Formula; Symmetry; System; Method; Remark; Result
ordered Cd0.75Hg0.25Te; Amm2; As-on-Te substitution (next to 4 Cd), 1 in every 16 substituted; LDA; doubtful: it includes the strain energy of another functional's geometry; substitution energy 1.22 eV
Ti2Ta2NbRu5; P4/mmm; -; MACE-MPA-0 (machine-learned potential); -; "shear modulus (Hill average) 64.63 GPa; Young's modulus (Hill average) 176.1 GPa; elastic constant C11 331.8 GPa; elastic constant C12 128.7 GPa; elastic constant C13 163.9 GPa; elastic constant C33 342.7 GPa"